First-principles data

Compound  Symmetry  System  Theory  Surface formation energy [J/m^2]
As4 S3  Pnma, No. 62  (120) facet  r²SCAN+rVV10  0.17
B4 Fe4 Nd1  P4_2/n, No. 86  (100) facet  r2SCAN  2.06
As1 P3 Sn2 Zn2  C2, No. 5  (210) facet  r2SCAN  0.82
Co3 Mn2 Si1  P6_3/mmc, No. 194  (10-11) facet  r2SCAN  2.18
HgZn3Te4  Pmn21  (230) surface  r2SCAN  0.22
MgTe6O13  R-3  (10-11) surface  r2SCAN  0.44
omeiite (OsAs2)  Pnnm  (101) surface  r2SCAN  1.50
H8 Mg3 Rb2  C2/m, No. 12  (110) facet  r2SCAN  0.25